Within DFT (PBEsol), Cl-doped Σ13 (510)[001] symmetric tilt grain boundary in bcc Mo (Γ = 1/0.76 atoms/nm²) (remark: the same calculation in r2SCAN missed its lab check) is found to have an energy change on moving the solute from a substitutional site in bulk Mo to the most stable segregation site of -2.24 eV.